With r2SCAN+rVV10, we obtain for Cu2GeMgTe4 (101) (I-42m) a γ_surf of 0.54 J/m^2.

With the study of a defect (r2SCAN+rVV10, against HSE06's band edges), we obtain for the point defect H_i in CdHg2SeTe2 (Cmc21) a defect formation energy (DFE) with EF at the center of the band gap, under defect-favoring growth conditions of 1.13 eV.

Calculations on AgInMg2Te4 (I-42m) with G₀W₀@r2SCAN (with r2SCAN's spin-orbit coupling added) yield a computed min. direct gap (G0W0, incl. SOC) of 2.20 eV and a computed offset of the smallest direct gap above the band gap in G0W0 with SOC of 0.00 eV.

Calculations on Al3Si (110) (Pm-3m) with DFT (r2SCAN) yield a γ_surf of 0.77 J/m^2.

With the study of adsorption in HSE06 (starting from r2SCAN's structures), we obtain for AsLiMg (110) (F-43m) a HSE06 adsorption energy of CO of -0.30 eV.

Calculations on tungsten difluoride dioxide (WO2F2) (Pmc21) with r2SCAN+D4 yield a ΔE_vac across an isolated layer of 0.00 eV.

With r2SCAN+rVV10, we obtain for Mg3MnTe4 (Pmn21) a net magnetization of 0.00 μB per atom.

With hybrid DFT (HSE06), we obtain for BaCrTeO6 (C2) a computed energy gap of 2.91 eV.

Calculations on O7Sn2Sr3 (Cmcm) with HSE06 with spin-orbit coupling where it matters, at 300 K yield an electron density-of-states effective mass (HSE06) of 0.41 m_0.

Calculations on Sr7Ti6Ir2NbO24 (P1) with DFT (r2SCAN) yield a formation energy from the elements of -3.00 eV atom⁻¹.

Calculations on the point defect Cd_Y in orthorhombic yttrium trifluoride with the study of a defect (r2SCAN, along one configuration coordinate) yield a defect emission linewidth (FWHM) at T = 300 K of 1.00 eV and a total Huang-Rhys (HR) factor of the defect centre of 48.9.

With the study of doping limits (r2SCAN, against HSE06's band edges), we obtain for TaBO4 (I41/amd) a CBM energy minus n-type Fermi-level pinning energy of -0.03 eV and an EF − EV at the p-type doping limit of 0.94 eV.

With hybrid DFT (HSE06), we obtain for ZnBeTe2 (P-4m2) a computed energy gap of 2.46 eV.

With DFT (r2SCAN), we obtain for Co2Hf4In5 (100) (Pbam) a γ_surf of 0.97 J/m^2.

Calculations on rhombohedral germanium monotelluride (11-20) with DFT (r2SCAN) yield a γ_surf of 0.34 J/m^2.

Calculations on the point defect C_i in B2Fe6Ga (Immm) with DFT (r2SCAN) yield a binding energy of an extra carbon atom to the host lattice of -1.28 eV, an effective volume of one added carbon atom of 5.9 Å³ and a net spin moment change of the simulation cell after inserting one carbon atom of -1.32 μB.

With DFT (r2SCAN), we obtain for Ca3MoO6 (P21/c) an atomic volume of 12.8 Å³/atom.

Calculations on the neutral point defect V_Cu in Cu3GeS4 (I-42m) (Cu-rich) with DFT (r2SCAN) yield an E_form of 1.29 eV.

Calculations on C2TaTh (R-3m) with DFT (r2SCAN) yield a bulk modulus K of 218 GPa.

With the study of adsorption in HSE06 (starting from r2SCAN+rVV10's structures), we obtain for Br6GdLi3 (100) (C2) a HSE06 adsorption energy of CO of -0.164 eV.

With DFT (r2SCAN), we obtain for Nb2Cr4Si5 (Ibam) a bulk modulus K of 167 GPa.

With r2SCAN+rVV10, we obtain for La4CoBi2 (I4/mmm) a net magnetization of 0.00 μB per atom.

Calculations on Pt2Rh5 (C2/m) with DFT (r2SCAN) yield an atomic volume of 14.2 Å³/atom.

Calculations on the point defect O_i in ordered Hf0.5Ti0.5N (R-3m) with DFT (r2SCAN) yield a binding energy of an extra oxygen atom to the host lattice of -0.38 eV, an effective volume of one added oxygen atom of 12.0 Å³ and a net spin moment change of the simulation cell after inserting one oxygen atom of 0.00 μB.